Computed values

* titanium tantalum nitride (TiTaN2) (P-6m2), P = 4 GPa: GGA-PBEsol density of states N(E) averaged over approximately EF ± 0.2 eV 0.432 states/eV per atom, mean Fermi velocity ⟨vF⟩ 3.937 10⁵ m/s
* Rb2CaH2Cl2 (P4/mmm): DFT-LDA calculated minimum direct band gap 3.436 eV
* ordered Mg0.5Hg0.5Br2 (P-4m2): PBE+D3(BJ) (remark: doubtful) a-axis length 4.096 angstrom, c 11.52 angstrom
* anti-Ruddlesden–Popper Ca4As2O, [001] axis strained uniaxially by +1%: TPSS calculated bandgap 1.28 eV
* sodium bromide (NaBr) (Fm-3m), at the lattice parameters of AgBr: GW (G0W0@LDA) calculated bandgap 6.89 eV; vs measured: unstrained NaBr (rock-salt, Fm-3m): band gap = 7.5 eV (approximate)
* Hf3AuZn2 intermetallic (P-3m1), [0001] axis strained uniaxially by +1%: GGA-PBEsol a-axis length 4.647 angstrom, c 5.781 angstrom, crystallographic density Dx 13.26 g/cm³, mean NN distance 2.845 angstrom, shortest Au–X distance (X in the first shell) 2.865 angstrom, distance from gold to the furthest atom in its first coordination sphere 2.890 angstrom
* ZrSSe, two-dimensional (2D) nanosheet: r²SCAN (remark: doubtful) ionization energy 6.90 eV
* SnSi2O6 (C222): GGA-PBEsol (remark: doubtful) hole eff. mass (directional harmonic avg.) 1.931 mₑ
* ordered Rb0.5K0.5NbO3 (P4/mmm): TPSS calculated bandgap 1.58 eV
* Bi2S3, sheet, -1% biaxial strain in its plane: PBEsol+D3(BJ) ionization energy 5.72 eV
* anatase TiO2, -3% (100) biaxial strain: SevenNet-l3i5 (machine-learned potential) total energy per atom referenced to zero strain 19.73 meV atom⁻¹, mean biaxial stress (tension positive) -9.715 GPa
* GaBN2 (P-62m): r²SCAN+rVV10 volume per atom 11.2 Å3/atom
* CdAl (R-3m): GGA-PBE volume per atom 19.9 Å3/atom
* Si2GeO6 (C222), +1% (010) biaxial strain: mBJ (remark: doubtful) hole eff. mass (directional harmonic avg.) 3.810 mₑ
* Sr2Ti2Sb2OF2 (I4/mmm), +1.5% (001) biaxial strain, out-of-plane dimension fixed: GGA-PBE mean NN distance 2.461 angstrom, shortest F–X distance (X in the first shell) 2.520 angstrom, distance from fluorine to the furthest atom in its first coordination sphere 2.520 angstrom
* SnPBr (P3m1), P = 2 GPa: HSE06@PBE calculated minimum direct band gap 1.779 eV
* ScBiAl2O6 (R3), +2% biaxial strain in the (0001) plane: r²SCAN calculated minimum direct band gap 3.381 eV
* Co3GeSi4 (R3): GGA-PBEsol E_f -0.15 eV/atom
* scandium barium bismuth oxide (ScBa2BiO6) (Fm-3m), 100% unlike-species pairs, P4/mmm ordering: DFT-LDA (remark: doubtful) me* 0.53 mₑ
* aluminum tantalum selenide (AlTaSe4) (P-6m2): rev-vdW-DF2 volume per atom 22.1 Å3/atom
* cobalt nickel germanide (Co3Ni4Ge4) (P3m1): GGA-PBEsol volume per atom 11.9 Å3/atom
* ordered InSe0.5S0.5 (Pm), [100] axis strained uniaxially by -2%: PBE+D3(BJ) lowest zone-center optical phonon frequency (negative if imaginary) 39.99 cm-1
* ordered GaSe0.25S0.75 (P3m1), [1-100] axis strained uniaxially by -2.4%: DFT-LDA calculated minimum direct band gap 1.370 eV
* MnFe2Pd4Ni5 (Pmm2): PET-OMat-S (machine-learned potential) (remark: without LO-TO splitting) ω_max(Γ) 252 cm-1